## magnesium scandium iridium germanide MgScIrGe (F-43m, cubic)
PET-OMat-S (machine-learned potential) results
formation energy from the elements: -0.5 eV per atom

## B1 Se1 (R-3m, rhombohedral)
SG4 results
remark: doubtful: it includes the strain energy of another functional's geometry
formation energy from the elements: -0.2 eV per atom

## IrSbP (P21/c)
MS2 results
remark: doubtful: it includes the strain energy of another functional's geometry
formation energy from the elements: -0.5 eV per atom

## cesium sodium scandium hydride Cs2NaScH6 (Fm-3m, cubic)
r2SCAN+D3(BJ) results
formation energy from the elements: -0.4 eV per atom

## scandium niobium selenide Sc4Nb3Se (Cmmm, orthorhombic)
OFR2 results
formation energy from the elements: 0.2 eV per atom

## strontium zinc phosphide SrZnP (C2/m, monoclinic)
r2SCAN results
formation energy from the elements: -0.9 eV per atom

## Mg6PtAg intermetallic (I4/mmm, tetragonal)
PBEsol results
formation energy from the elements: -0.3 eV per atom

## lithium zinc aluminum oxide LiZn2AlO4 (I-42m, tetragonal)
MACE-MPA-0 (machine-learned potential) results
formation energy from the elements: -2.2 eV per atom

## C1 N2 Nb3 (Amm2, orthorhombic)
TM results
remark: doubtful: it includes the strain energy of another functional's geometry
formation energy from the elements: -0.9 eV per atom

## Ir2Hg5 (C2/m)
r2SCAN+SOC results
formation energy from the elements: 0.2 eV per atom

## SrGaTlS4 (P4/nbm)
LDA results
formation energy from the elements: -1.0 eV per atom

## ordered Rb0.5Na0.5LiS (P4mm, tetragonal)
PBEsol results
formation energy from the elements: -1.2 eV per atom